Compound & Space group & System & Theory & Remark & Result \\
\hline
W₅MoN₆ & P3m1 & neutral N-site vacancy (site 3 of 6), 48-atom host supercell & r²SCAN+SOC & - & mean density of states in a window of roughly ±0.4 eV centred on E_F 0.634 states/eV per atom \\
Sc4SbS2 & P21/m & neutral Sc vacancy (4-fold site), 28-atom cell & r2SCAN & - & mean density of states in a window of roughly ±0.4 eV centred on E_F 0.555 states/eV per atom \\
WAl₁₂ & Im3̄ & - & PBEsol & doubtful & mean density of states in a window of roughly ±0.4 eV centred on E_F 0.322 states/eV per atom \\
Y2Ir3Rh & R-3m & - & HSE06 & - & mean density of states in a window of roughly ±0.4 eV centred on E_F 0.510 states/eV per atom \\
Au₂AgIn₂Sn & P4̄m2 & neutral In-on-Ag antisite defect, 24-atom host supercell & optB88-vdW & doubtful & mean density of states in a window of roughly ±0.4 eV centred on E_F 0.332 states/eV per atom \\
Mo3Al2C & P4132 & - & WC & - & mean density of states in a window of roughly ±0.4 eV centred on E_F 0.676 states/eV per atom \\
NbCrP & P31m & Cl substitutional on P (next to 6 Cr and 3 Nb), site fraction 1/9 & LDA & - & mean density of states in a window of roughly ±0.4 eV centred on E_F 0.861 states/eV per atom; total magnetic moment per cell 0.003 μB; largest atomic spin magnetic moment 0.001 μB \\
Ti₂CuAl₃ & P3m1 & neutral Ti-site vacancy (next to 6 Al and 6 Ti), 24-atom host supercell & OFR2 & - & mean density of states in a window of roughly ±0.4 eV centred on E_F 0.714 states/eV per atom \\
Sc2IrCu & Fm-3m & neutral Sc-on-Ir antisite, 32-atom cell & HSE06 & - & mean density of states in a window of roughly ±0.4 eV centred on E_F 0.450 states/eV per atom \\
K3Na3Nb8P5O35 & R32 & Cl substituting for O (site 6 of 7), 1 in 35 & HISS & doubtful: the average over energy may be far from the value at the Fermi level itself, and can even change the other way & mean density of states in a window of roughly ±0.4 eV centred on E_F 0.109 states/eV per atom \\
MgLa₂Sn₉ & P4/mmm & Ga substitutional on Sn (site 3 of 4), site fraction 1/18 & r²SCAN+D3(BJ) & - & mean density of states in a window of roughly ±0.4 eV centred on E_F 0.465 states/eV per atom \\
Ag₇Cu₂ & C2/m & - & HSE06 & doubtful & mean density of states in a window of roughly ±0.4 eV centred on E_F 0.218 states/eV per atom \\
La3Ru2Zn9 & C2/m & - & HISS & - & mean density of states in a window of roughly ±0.4 eV centred on E_F 0.495 states/eV per atom \\
Ti₅Nb₃C₄ & Cm & neutral C-site vacancy (site 1 of 3), 24-atom host supercell & PBEsol & - & mean density of states in a window of roughly ±0.4 eV centred on E_F 0.714 states/eV per atom \\
Co2Ga3 & P-3m1 & - & HSE12s & - & mean density of states in a window of roughly ±0.4 eV centred on E_F 0.558 states/eV per atom; modulus of rigidity (Hill average) 58.51 GPa; Young's modulus (Voigt–Reuss–Hill average) 156.7 GPa; elastic modulus C11 261.4 GPa; elastic modulus C12 121.7 GPa; elastic modulus C13 90.69 GPa \\
V₃Al₂C & P4₁32 & B substitutional on C, site fraction 1/4 & OFR2 & - & mean density of states in a window of roughly ±0.4 eV centred on E_F 0.511 states/eV per atom \\
A15 V₃Au & Pm3̄n & Al substitutional on Au, site fraction 1/8 & PBEsol & - & mean density of states in a window of roughly ±0.4 eV centred on E_F 1.300 states/eV per atom \\
Zr4PtGa & I422 & - & r²SCAN+SOC & - & mean density of states in a window of roughly ±0.4 eV centred on E_F 0.989 states/eV per atom \\
PdRh2S4 & I41/amd & neutral Rh-on-S antisite, 28-atom cell & HSE12s & doubtful: the average over energy may be far from the value at the Fermi level itself, and can even change the other way & mean density of states in a window of roughly ±0.4 eV centred on E_F 0.460 states/eV per atom \\
TaWSe₂Te₂ & P3m1 & - & rVV10 & - & mean density of states in a window of roughly ±0.4 eV centred on E_F 0.446 states/eV per atom \\
TaW₃S₇Te & P3m1 & As substitutional on S (site 3 of 7), site fraction 1/28 & TASK & - & mean density of states in a window of roughly ±0.4 eV centred on E_F 0.254 states/eV per atom \\
Ca₂AgIn₈ & P4/mmm & Ge substitutional on In (site 2 of 3), site fraction 1/32 & HSE06 & - & mean density of states in a window of roughly ±0.4 eV centred on E_F 0.375 states/eV per atom \\
delta′-dititanium nitride & I4₁/amd & - & r²SCAN+rVV10+SOC & - & mean density of states in a window of roughly ±0.4 eV centred on E_F 0.452 states/eV per atom \\
Sr7Ag3 & P63mc & - & r²SCAN+SOC & - & mean density of states in a window of roughly ±0.4 eV centred on E_F 0.834 states/eV per atom \\
LaIr₃Pt₂ & P6/mmm & - & rev-vdW-DF2 & - & mean density of states in a window of roughly ±0.4 eV centred on E_F 0.847 states/eV per atom \\
NbWCo4 & P-3m1 & neutral W-on-Nb antisite, 36-atom cell & PBEsol & - & mean density of states in a window of roughly ±0.4 eV centred on E_F 1.482 states/eV per atom \\
Au₅InGe & P4/mmm & neutral In-site vacancy, 28-atom host supercell & r²SCAN+SOC & - & mean density of states in a window of roughly ±0.4 eV centred on E_F 0.345 states/eV per atom \\
LaHf2Ir2 & I4/mmm & - & HSE06 & - & mean density of states in a window of roughly ±0.4 eV centred on E_F 0.700 states/eV per atom \\
Nb₃S₄ & P6₃/m & - & WC & - & mean density of states in a window of roughly ±0.4 eV centred on E_F 0.449 states/eV per atom \\
Ta2W3S5Se5 & Cm & neutral W interstitial, 30-atom cell & HLE17 & - & mean density of states in a window of roughly ±0.4 eV centred on E_F 0.289 states/eV per atom \\
L12 Pt₃Sn & - & Ge substitutional on Sn, site fraction 1/8 & PBEsol & - & mean density of states in a window of roughly ±0.4 eV centred on E_F 0.352 states/eV per atom \\
SrPtCuAs₂ & P4/nmm & neutral Cu self-interstitial, 30-atom host supercell & HSE06 & - & mean density of states in a window of roughly ±0.4 eV centred on E_F 0.214 states/eV per atom \\